Calculated properties

La2NiCuZn4 (space group Amm2) | r2SCAN meta-GGA | mean Bader basin volume (La): 22.3 Å³ | mean Bader basin volume (Ni): 16.3 Å³ | mean Bader basin volume (Cu): 16.5 Å³ | mean Bader basin volume (Zn): 18.0 Å³
MnPd3Al (space group Cmcm) | r2SCAN meta-GGA | mean Bader basin volume (Mn): 10.5 Å³ | mean Bader basin volume (Pd): 18.6 Å³ | mean Bader basin volume (Al): 6.8 Å³
Rb4IBr2Cl (space group Imma) | r2SCAN+rVV10 | mean Bader basin volume (Rb): 29.9 Å³ | mean Bader basin volume (I): 59.8 Å³ | mean Bader basin volume (Br): 49.4 Å³ | mean Bader basin volume (Cl): 43.6 Å³
AgIn2Te3At (space group Cm) | r2SCAN+rVV10 | mean Bader basin volume (Ag): 25.7 Å³ | mean Bader basin volume (In): 24.7 Å³ | mean Bader basin volume (Te): 43.0 Å³ | mean Bader basin volume (At): 51.5 Å³
Rb3AgSe2 (space group R-3c) | r2SCAN+rVV10 | mean Bader basin volume (Rb): 31.7 Å³ | mean Bader basin volume (Ag): 34.9 Å³ | mean Bader basin volume (Se): 47.5 Å³
Sc3AuZn2 (space group P4/mmm) | r2SCAN meta-GGA | mean Bader basin volume (Sc): 11.9 Å³ | mean Bader basin volume (Au): 28.4 Å³ | mean Bader basin volume (Zn): 24.2 Å³
MnTaO4 (space group P-1) | r2SCAN+U | mean Bader basin volume (Mn): 8.0 Å³ | mean Bader basin volume (Ta): 9.1 Å³ | mean Bader basin volume (O): 12.3 Å³
Rb4(O2)3 (rubidium sesquioxide) (space group P1) | r2SCAN meta-GGA | mean Bader basin volume (Rb): 25.4 Å³ | mean Bader basin volume (O): 15.6 Å³
Ce6PaO12 (space group R-3) | r2SCAN+U | mean Bader basin volume (Ce): 17.7 Å³ | mean Bader basin volume (Pa): 16.3 Å³ | mean Bader basin volume (O): 15.1 Å³
La3Pt2Si4 (space group C2/m) | r2SCAN meta-GGA | mean Bader basin volume (La): 21.8 Å³ | mean Bader basin volume (Pt): 27.5 Å³ | mean Bader basin volume (Si): 20.1 Å³
C7H12Cl3CuNO (space group P-1) | r2SCAN+rVV10 | mean Bader basin volume (N): 13.1 Å³ | mean Bader basin volume (H): 5.1 Å³ | mean Bader basin volume (Cu): 11.6 Å³ | mean Bader basin volume (C): 9.9 Å³ | mean Bader basin volume (O): 17.4 Å³ | mean Bader basin volume (Cl): 30.5 Å³
AgCrSnSe2S2 (space group Imm2) | r2SCAN meta-GGA | mean Bader basin volume (Ag): 22.8 Å³ | mean Bader basin volume (Cr): 10.5 Å³ | mean Bader basin volume (Sn): 16.2 Å³ | mean Bader basin volume (Se): 27.7 Å³ | mean Bader basin volume (S): 25.4 Å³
BaPdPtAu3 (space group P-6m2) | r2SCAN meta-GGA | mean Bader basin volume (Ba): 24.2 Å³ | mean Bader basin volume (Pd): 17.7 Å³ | mean Bader basin volume (Pt): 20.5 Å³ | mean Bader basin volume (Au): 21.0 Å³
Y3Ga8 (space group C2/m) | r2SCAN meta-GGA | mean Bader basin volume (Y): 16.8 Å³ | mean Bader basin volume (Ga): 21.0 Å³
RbCuFe2Cl8 (space group C2/m) | r2SCAN+U+rVV10 | mean Bader basin volume (Rb): 28.7 Å³ | mean Bader basin volume (Cu): 11.4 Å³ | mean Bader basin volume (Fe): 11.4 Å³ | mean Bader basin volume (Cl): 30.5 Å³
CaNiP2O7 (space group P-1) | r2SCAN+U | mean Bader basin volume (Ca): 12.2 Å³ | mean Bader basin volume (Ni): 9.3 Å³ | mean Bader basin volume (P): 2.7 Å³ | mean Bader basin volume (O): 13.9 Å³
C8H4N2 (space group Pmn21) | r2SCAN+rVV10 | mean Bader basin volume (C): 10.6 Å³ | mean Bader basin volume (H): 6.2 Å³ | mean Bader basin volume (N): 23.4 Å³
Ba2In3Al4Sn (space group P-4m2) | r2SCAN meta-GGA | mean Bader basin volume (Ba): 28.4 Å³ | mean Bader basin volume (In): 32.7 Å³ | mean Bader basin volume (Al): 20.0 Å³ | mean Bader basin volume (Sn): 34.4 Å³
CsSr2Br5 (space group Immm) | r2SCAN+rVV10 | mean Bader basin volume (Cs): 40.2 Å³ | mean Bader basin volume (Sr): 19.2 Å³ | mean Bader basin volume (Br): 40.7 Å³
K2SeBr6 (potassium hexabromoselenate(IV)) (space group Fm-3m) | r2SCAN+rVV10 | mean Bader basin volume (K): 23.1 Å³ | mean Bader basin volume (Se): 15.4 Å³ | mean Bader basin volume (Br): 36.0 Å³
GdLuO3 (space group Pnma) | r2SCAN meta-GGA | mean Bader basin volume (Gd): 14.9 Å³ | mean Bader basin volume (Lu): 11.5 Å³ | mean Bader basin volume (O): 14.1 Å³
LaZn2Sn2 (space group I4/mmm) | r2SCAN meta-GGA | mean Bader basin volume (La): 25.5 Å³ | mean Bader basin volume (Zn): 17.9 Å³ | mean Bader basin volume (Sn): 29.0 Å³
Zn3InGa2 (space group C2/m) | r2SCAN meta-GGA | mean Bader basin volume (Zn): 16.7 Å³ | mean Bader basin volume (In): 21.0 Å³ | mean Bader basin volume (Ga): 19.0 Å³
YSnBi (space group Cmcm) | r2SCAN+rVV10 | mean Bader basin volume (Y): 17.7 Å³ | mean Bader basin volume (Sn): 33.7 Å³ | mean Bader basin volume (Bi): 32.1 Å³